Calculated properties

[DFT-HSE06] Na₃Ca₃GaP₄ in P6₃mc, (11-20) slab, terminated by Na (out of NaCaP) over CaP (out of NaCaP) and NaCaGaP₂, from the bulk band edges: electron affinity = 1.22 eV
[DFT-HSE06] BaSrAs2 in P-62m, (11-20) surface, ending in Sr over 2 Sr, from the bulk band edges: electron affinity = 1.44 eV
[r²SCAN+rVV10] Gd(NO3)(OH)2 in P21, (10-1) surface, ending in half a plane of O over N (out of NO), O (out of GdO), O, Gd (out of GdO), O (out of NO), H, H, half a plane of O and 2 O, from the bulk band edges: electron affinity = 4.37 eV
[DFT-HSE06] chalcopyrite cadmium silicon diarsenide, (1 1 0) slab, terminated by As over CdSi, from the bulk band edges: electron affinity = 3.87 eV; vs lab value: CdSiAs2 (chalcopyrite, I-42d): electron affinity = 3.85 eV
[DFT-HSE06] Bi₂AsS₂ in C2/m, (2 0 -1) slab, terminated by Bi over S, from the bulk band edges: electron affinity = 3.54 eV
[DFT-HSE06] argentous fluoride in P6₃/mmc, (10-11) slab, terminated by a half layer of F over Ag, from the bulk band edges: electron affinity = 5.80 eV
[DFT-r2SCAN] PdHfF6 in Fm-3m, (100) surface, ending in F over PdHfF4, from the bulk band edges: electron affinity = 5.86 eV
[r²SCAN+U] CoAs₂O₆ in P-31m, (10-12) slab, terminated by O over As, from the bulk band edges: electron affinity = 4.87 eV
[DFT-HSE06] BaLa2Cr2TiO9 in Cmmm, (110) surface, ending in BaO over CrO2, from the bulk band edges: electron affinity = 0.12 eV
[DFT-r2SCAN] Sr2PO3N in Pnma, (001) surface, ending in Sr over 2 O, from the bulk band edges: electron affinity = -1.10 eV
[DFT-r2SCAN] BaGd₂O₄ in Fd-3m, (1 1 0) slab, terminated by a half layer of Gd over O, from the bulk band edges: electron affinity = -0.16 eV
[DFT-r2SCAN] norsethite barium magnesium carbonate in R-3m, (10-14) slab, terminated by O over 2 O, from the bulk band edges: electron affinity = 1.41 eV
[r²SCAN+U] rhombohedral Co₃B₇O₁₃Cl boracite, (11-20) slab, terminated by a half layer of O over B (out of B₂O₂), O, a half layer of Co₂O₂, a half layer of B, a half layer of Co₂O₂, O, BO₂ (out of B₂O₂), a half layer of O and 4 O, from the bulk band edges: electron affinity = 3.07 eV
[DFT-r2SCAN] CaMg3SiN4 in I41/a, (110) surface, ending in Ca over Ca and N, from the bulk band edges: electron affinity = 0.47 eV
[DFT-r2SCAN] delafossite CuRhO2 in R-3m, (01-15) surface, ending in half a plane of Cu over RhO2, from the bulk band edges: electron affinity = 3.83 eV
[DFT-r2SCAN] Cu₂BeSiSe₄ in I-42m, (1 0 2) slab, terminated by Cu₂BeSiSe₄ over Cu₂BeSiSe₄, from the bulk band edges: electron affinity = 4.12 eV
[DFT-r2SCAN] LaAgO₂ in P6₃/mmc, (11-20) slab, terminated by LaAgO₂ over LaAgO₂, from the bulk band edges: electron affinity = 1.40 eV
[DFT-HSE06] ordered Ga₀.₅Al₀.₅N in I-42d, (1 1 0) slab, terminated by GaAlN₂ over GaAlN₂, from the bulk band edges: electron affinity = 2.48 eV
[DFT-HSE06] Sr3BCNCl2 in Pnma, (100) surface, ending in Cl over Cl, from the bulk band edges: electron affinity = 2.18 eV
[DFT-HSE06] lithium hexafluorobismuthate in R-3, (0001) slab, terminated by a half layer of Li over 3 F, from the bulk band edges: electron affinity = 5.85 eV
[DFT-HSE06] natisite-type Na₂TiGeO₅, (0 0 1) slab, terminated by a half layer of Na over O, from the bulk band edges: electron affinity = -0.88 eV
[DFT-r2SCAN] Ba₃Sc₄O₉ in R-3m, (01-12) slab, terminated by a half layer of BaO over O, from the bulk band edges: electron affinity = 0.40 eV
[DFT-HSE06] SrIn₂Se₄ in Fddd, (0 1 0) slab, terminated by a half layer of Sr over Se, In₂Se₂, Se and Sr, from the bulk band edges: electron affinity = 2.37 eV
[DFT-HSE06] Ti₂Pt₂AlSb in I-42d, (1 1 2) slab, terminated by AlSb over Pt, from the bulk band edges: electron affinity = 3.73 eV